Computed values

r2SCAN+rVV10 with independent particles and HSE06's gap, where absorption reaches 1 per μm run on Al4Si4C7 in R-3m (remark: by direct transitions alone, 1.86 eV above the indirect gap) finished: photon energy at α = 1 × 10⁴ cm⁻¹ = 3.49 eV
r²SCAN run on BiKCs₂ in F4̄3m finished: mean atomic volume = 47.1 Å^3/atom
r²SCAN run on TaCaCsO₄ in P4/nmm finished: mean atomic volume = 16.0 Å^3/atom
r2SCAN+rVV10 run on K₂CsAs₇P₄ in P1̄ finished: E_form = -0.33 eV atom⁻¹